Calculated properties

Crystal & System & Functional & Remark & C_Q(¹⁷O) [MHz] \\
\hline
amorphous In-Ga-Zn-O (In:Ga:Zn = 1:3:6) & O atom (bonded to 4 Zn at 1.95 to 2.01 Å), defect-free, quenched sample 1 & r2SCAN with semicore states & such values missed their lab check; a learned potential made the glass & 1.64 \\
amorphous indium-gallium oxide (1:1 In:Ga) & O atom (bonded to 3 In and 1 Ga; 3.80 Å from the defect) at interstitial H (charge +1; as a hydroxyl; nearest metals Ga at 2.4 Å, Ga at 2.5 Å, In at 2.5 Å, In at 2.6 Å and Ga at 3.1 Å) & LAK on r2SCAN geometries & such values missed their lab check; a learned potential made the glass & -1.27 \\